First-principles data

TiTaSb in I4/mmm was studied in r2SCAN, where its magnitude of the Ta quadrupole coupling constant equals 2221 MHz, its highest ν_NQR(Ta) equals 476 MHz, its principal EFG component V_zz at the Sb site equals -2.19 ×10²¹ V/m², its EFG asymmetry parameter η at the Sb site equals 0.08, its magnitude of the Sb quadrupole coupling constant equals 28.8 MHz and its highest ν_NQR(Sb) equals 8.63 MHz.

Within r2SCAN, AuBi2Pd2 in Immm, No. 71 is found to have a magnitude of the Bi quadrupole coupling constant of 63.6 MHz and a highest ν_NQR(Bi) of 10.6 MHz.

ordered Mo2In0.5Al0.5C in P-6m2, No. 187 was studied in r2SCAN, where its magnitude of the Al quadrupole coupling constant equals 14.0 MHz, its highest ν_NQR(Al) equals 4.21 MHz and its principal EFG component V_zz at the C site equals -0.01 ×10²¹ V/m².

Pd4Au3Ga in I4/mmm was studied in r2SCAN, where its magnitude of the Ga quadrupole coupling constant equals 8.61 MHz and its highest ν_NQR(Ga) equals 4.30 MHz.

Within r2SCAN, BaZnGa2Ge in Imm2 is found to have a magnitude of the Zn quadrupole coupling constant of 8.09 MHz, a highest ν_NQR(Zn) of 2.30 MHz, a principal EFG component V_zz at the Ge site of -5.06 ×10²¹ V/m², an EFG asymmetry parameter η at the Ge site of 0.13, a magnitude of the Ge quadrupole coupling constant of 24.0 MHz and a highest ν_NQR(Ge) of 3.99 MHz.

Within r2SCAN, MoNiRh in Imm2, No. 44 is found to have a magnitude of the Ni quadrupole coupling constant of 3.61 MHz, a highest ν_NQR(Ni) of 1.83 MHz, a principal EFG component V_zz at the Rh site of 4.17 ×10²¹ V/m² and an EFG asymmetry parameter η at the Rh site of 0.51.

As2HgNa2Rb2 in R-3m, No. 166 was studied in r2SCAN+rVV10, where its magnitude of the Na quadrupole coupling constant equals 3.58 MHz, its highest ν_NQR(Na) equals 1.79 MHz, its principal EFG component V_zz at the As site equals 13.7 ×10²¹ V/m², its EFG asymmetry parameter η at the As site equals 0.00, its magnitude of the As quadrupole coupling constant equals 103 MHz and its highest ν_NQR(As) equals 51.5 MHz.

ordered Ba0.5Ca0.5SnO3 in Pmn2_1, No. 31 was studied in r2SCAN, where its magnitude of the Ca quadrupole coupling constant equals 1.49 MHz, its highest ν_NQR(Ca) equals 0.316 MHz, its principal EFG component V_zz at the Sn site equals 1.49 ×10²¹ V/m² and its EFG asymmetry parameter η at the Sn site equals 0.45.

ordered K0.5Li0.5FeP in P4mm, No. 99 was studied in r2SCAN, where its magnitude of the Li quadrupole coupling constant equals 0.145 MHz, its highest ν_NQR(Li) equals 0.073 MHz, its principal EFG component V_zz at the Fe site equals -3.31 ×10²¹ V/m² and its EFG asymmetry parameter η at the Fe site equals 0.49.

SnTiZr in I4/mmm, No. 139 was studied in r2SCAN, where its magnitude of the Ti quadrupole coupling constant equals 5.72 MHz, its highest ν_NQR(Ti) equals 1.21 MHz, its principal EFG component V_zz at the Sn site equals -1.40 ×10²¹ V/m² and its EFG asymmetry parameter η at the Sn site equals 0.00.

CoIr2Ni in I-4m2, No. 119 was studied in r2SCAN, where its magnitude of the Ni quadrupole coupling constant equals 1.30 MHz and its highest ν_NQR(Ni) equals 0.721 MHz.

Within r2SCAN, GdIn in Pmmm, No. 47 is found to have a magnitude of the In quadrupole coupling constant of 280 MHz and a highest ν_NQR(In) of 46.6 MHz.